Calculated properties

Task: estimate the PBEsol+DMFT result for a neutral Se-on-S antisite (site 2 of 2) in TiSn3S2Se6 (P3m1) (36-atom cell).
Answer: largest screened d-shell local moment in the paramagnetic phase 0.000 μB and maximum equal-time d-shell moment 1.440 μB

Q: What does MACE-MPA-0 (machine-learned potential) give for a Li-for-Si substitution (Li_Si) (site 2 of 3) in pentaniobium trisilicide (Nb₅Si₃) (Fmmm, no. 69) (1 in 12)?
A: The ΔE_sub is 2.51 eV.

Task: estimate the r2SCAN meta-GGA result for MgGeSbAs (I2₁2₁2₁, no. 24).
Answer: conduction-band effective mass 0.08 m0

Q: What does EAM (force field) give for PtPd3Cu3 (R-3)?
A: The Hill shear modulus is 48.14 GPa, the Young's modulus (Voigt–Reuss–Hill average) is 130.5 GPa, the second-order elastic constant C11 is 237.7 GPa, the second-order elastic constant C12 is 119.6 GPa, the second-order elastic constant C13 is 98.78 GPa and the second-order elastic constant C33 is 248.4 GPa.